We ran TASK on r²SCAN geometries on SiGe (F-43m) with a substitutional aluminum concentration of 1.5×10²¹ cm⁻³ (6.25% of the germanium sublattice) (ordered alloy, periodic array of neutral dopants, at the undoped r2SCAN lattice, no spin-orbit coupling) (remark: the same calculation in HSE06 missed its lab check) and found that its optical effective mass of the holes is 0.328 m_e and its unscreened plasma energy is 2.48 eV.
We ran r²SCAN+rVV10//rev-vdW-DF2 on AlClF2* → AlClF* + F* on Al/Rh-terminated RhAl(110) (remark: this method puts whole depositions too far uphill) and found that its reaction energy (each species adsorbed separately) is 0.62 eV.